Calculated properties

bulk diffusion of Sb in Ru | PBEsol (remark: the same calculation in r2SCAN missed its lab check) | migration barrier of the pair of substitutional Sb and a vacancy on Ru sites: 2.65 eV